First-principles data

PdCu intermetallic (space group R-3m, #166) | rSCAN | density of states within about 0.4 eV of the Fermi energy 1.002 states/eV per atom
Cs4Br3I (space group Cmmm) | PET-MAD-S 1.6 (machine-learned potential) (remark: without LO-TO splitting) | maximum zone-center phonon frequency (no LO-TO splitting) 78 cm^-1
AgCu2SiS4 (space group I-42m, #121) | LDA | ΔEf -0.49 eV/atom
TaVWRu intermetallic (space group P4mm, #99) | PET-MAD-S 1.6 (machine-learned potential) (remark: without LO-TO splitting) | maximum zone-center phonon frequency (no LO-TO splitting) 282 cm^-1